DFT results

hydroxyl-terminated wurtzite ZnO(0001) with bridging OH at a surface density of 5.6 nm⁻², surface O atom (bonded to H and 2 Zn; accepting an H bond from O; 0.3 Å above the adsorbate-free surface's top heavy atom) beside reacted HBr (split into Br (on Zn) and H (on O)), adsorption density 0.92 nm⁻² by r²SCAN+rVV10 (remark: the slab has an unscreened polarization field; other products may be lower) => bond length O-H 0.96 Å, shortest bond length O-Zn 2.04 Å, longest bond length O-Zn 2.23 Å, hydrogen-bond length from H to its acceptor (accepted from O) 1.61 Å
(101)-oriented α-cristobalite SiO2 with a single-silanol surface concentration of 4.9 × 10¹⁴ cm⁻², O atom (in a molecule with no bond to the surface; bonded to H and O; accepting an H bond from O) of intact adsorbed H2O2, adsorption density 0.61 nm⁻² by r²SCAN+rVV10 => bond length O-H 0.97 Å, bond length O-O 1.45 Å, hydrogen-bond length from H to its acceptor (accepted from O) 1.79 Å, height above the adsorbate-free surface's top heavy atom 1.4 Å
H_fcc/Ru(0001) at θ_H = 1, O atom (in H2O2; bonded to H and O, and to Ru of the surface) of reacted O3 (split into H2O2 (with H2 from the slab, on Ru) and O (on Ru)), adsorption density 0.99 nm⁻² by r²SCAN+rVV10 (remark: other products may be lower) => bond length O-H 0.97 Å, bond length O-O 1.45 Å, bond length O-Ru (to the surface) 2.39 Å, height above the adsorbate-free surface's top heavy atom 2.4 Å
bare α-Al2O3(0001), surface O atom (bonded to H and 3 Al; 0.1 Å below the adsorbate-free surface's top heavy atom) beside reacted HBr (split into Br (on Al) and H (on O)), coverage 0.73 per nm² by r²SCAN+rVV10 (remark: other products may be lower) => bond length O-H 0.97 Å, shortest bond length O-Al 1.88 Å, longest bond length O-Al 2.08 Å
gaseous 1-dimethylamino-2-methyl-2-propanol (Hdmamp), O atom (bonded to H and C), isolated, in vacuum by r²SCAN+rVV10 => bond length O-H 0.97 Å, bond length O-C 1.43 Å
clean (111) surface of rhodium, O atom (bonded to H and O) of intact adsorbed H2O2, adsorption density 1.01 nm⁻² by r²SCAN+rVV10 (remark: at best metastable, as a reacted form is lower) => bond length O-H 0.99 Å, bond length O-O 1.46 Å, height above the adsorbate-free surface's top heavy atom 2.9 Å
fluorinated monoclinic HfO2(-111) surface (18.3 F/nm²), O atom (bonded to H and C, and to Hf of the surface; donating an H bond to F) of intact adsorbed EtOH, adsorption density 0.76 nm⁻² by r²SCAN+rVV10 (remark: the surface is metastable, as it has a lower form; a bond of the surface opens) => bond length O-H 0.98 Å, bond length O-C 1.47 Å, bond length O-Hf (to the surface) 2.23 Å, hydrogen-bond length from H to its acceptor (donated to F) 1.62 Å, height above the adsorbate-free surface's top heavy atom 0.0 Å
gaseous silanol (SiH3(OH)), O atom (bonded to H and Si), isolated, in vacuum by r²SCAN+rVV10 => bond length O-H 0.96 Å, bond length O-Si 1.65 Å